First-principles data

K₃LiZn₂F₉ (space group P3̄m1, No. 164); DFT-r2SCAN; site moments (Zn) 0.17 μB
Cr2V4Se9 (space group C2/c); DFT-r2SCAN; site moments (Cr) 3.01 μB
TlNpH2F8 (space group P-1); r2SCAN+rVV10; site moments (Np) 1.75 μB
SrMn(PO₄)₂ (space group P3̄, No. 147); r2SCAN+U; site moments (Mn) 2.60 μB